r2SCAN meta-GGA gives Y2Au3Ga5 (P-4m2) a net magnetization of 0.0 μB per atom.